Simulation summary

an extra Ag atom in amorphous TiO2, charge +1, mean over cells by RPA on r2SCAN's orbitals (remark: not checked against measurements; a learned potential made the glass; a lower path may be missing; from 1 of 3 cells) → change from r2SCAN in the barrier to migrate 10 Å from its lowest site 0.11 eV
Ti_i in amorphous LaAlO<sub>3</sub>, charge state +4, averaged over cells by RPA on r2SCAN's orbitals (remark: not checked against measurements; a learned potential made the glass; a lower path may be missing; from 1 of 2 cells) → change from r2SCAN in the barrier to migrate 10 Å from its lowest site 0.18 eV
K_i in amorphous Y<sub>2</sub>O<sub>3</sub>, charge state +1, averaged over cells by RPA on r2SCAN's orbitals (remark: not checked against measurements; a learned potential made the glass; from 1 of 2 cells) → change from r2SCAN in the barrier to migrate 10 Å from its lowest site 0.15 eV